With GGA-PBE, we obtain for a sheet of W2MoS3Se3 (remark: doubtful) an ionisation energy of 5.3 eV. Calculations on the (010) facet of ordered ZnS0.5Se0.5 (Pmc2_1, #26) (film 20.5 angstroms in thickness) with LDA yield an ionisation energy of 6.0 eV.